First-principles data

Crystal & Symmetry & Theory & Mean distance from Br to its 22 nearest neighbours [Å] \\
\hline
Bi4Ca4O8IBr3 & Cm & HSE & 3.788 \\